When La2Co2Ag (Cmmm) is calculated with r²SCAN, the mean Bader basin volume (La) is 23.4 Å³, the mean Bader basin volume (Co) is 18.5 Å³ and the mean Bader basin volume (Ag) is 29.8 Å³.
When Cs2N2Br (C2/m) is calculated with r2SCAN+rVV10, the mean Bader basin volume (Cs) is 39.8 Å³, the mean Bader basin volume (N) is 19.7 Å³ and the mean Bader basin volume (Br) is 47.7 Å³.
When Ca4CmO(BO3)3 (Cm) is calculated with r²SCAN, the mean Bader basin volume (Ca) is 11.9 Å³, the mean Bader basin volume (Cm) is 17.5 Å³, the mean Bader basin volume (B) is 1.6 Å³ and the mean Bader basin volume (O) is 15.8 Å³.
We ran r2SCAN+rVV10 on InTeS (Cmcm, orthorhombic) and found that its mean Bader basin volume (In) is 17.7 Å³, its mean Bader basin volume (Te) is 33.7 Å³ and its mean Bader basin volume (S) is 27.1 Å³.
We ran r²SCAN on Nb<sub>2</sub>SnF<sub>11</sub> (Ibam, orthorhombic) and found that its mean Bader basin volume (Sn) is 18.1 Å³, its mean Bader basin volume (Nb) is 9.4 Å³ and its mean Bader basin volume (F) is 14.6 Å³.
When yttrium oxynitrate (Pcca, orthorhombic) is calculated with r2SCAN+rVV10, the mean Bader basin volume (Y) is 12.4 Å³, the mean Bader basin volume (N) is 5.1 Å³ and the mean Bader basin volume (O) is 12.7 Å³.
We ran r²SCAN on Mo<sub>15</sub>In<sub>2</sub>Se<sub>19</sub> (R-3c, rhombohedral) and found that its mean Bader basin volume (In) is 30.7 Å³, its mean Bader basin volume (Mo) is 14.1 Å³ and its mean Bader basin volume (Se) is 28.3 Å³.
When Au<sub>2</sub>Sr<sub>3</sub> (P4/mbm, tetragonal) is calculated with r²SCAN, the mean Bader basin volume (Sr) is 25.6 Å³ and the mean Bader basin volume (Au) is 42.2 Å³.
When In<sub>4</sub>NiY (Cmcm, orthorhombic) is calculated with r²SCAN, the mean Bader basin volume (Y) is 17.8 Å³, the mean Bader basin volume (Ni) is 16.6 Å³ and the mean Bader basin volume (In) is 24.0 Å³.
When Sc3Pd2Au3 (P-62m) is calculated with r²SCAN, the mean Bader basin volume (Sc) is 10.6 Å³, the mean Bader basin volume (Pd) is 21.2 Å³ and the mean Bader basin volume (Au) is 24.2 Å³.
We ran r²SCAN on Y<sub>2</sub>CaSi<sub>3</sub>O<sub>10</sub> (P-1, triclinic) and found that its mean Bader basin volume (Ca) is 12.2 Å³, its mean Bader basin volume (Y) is 12.5 Å³, its mean Bader basin volume (Si) is 2.8 Å³ and its mean Bader basin volume (O) is 15.4 Å³.
When HfSe<sub>5</sub> (Cmcm, orthorhombic) is calculated with r2SCAN+rVV10, the mean Bader basin volume (Hf) is 12.6 Å³ and the mean Bader basin volume (Se) is 28.3 Å³.